{"compound": "[AsO(C6H4O2)]⁻ in aqueous solution", "system": "trigonal pyramidal, singlet, ligand bound by 2 phenolic O; ligand, in any protonation state: catecholate", "method": "B3LYP-D4/C-PCM with no outer waters", "ZPE [kJ/mol]": 234.4, "CN_As": 3}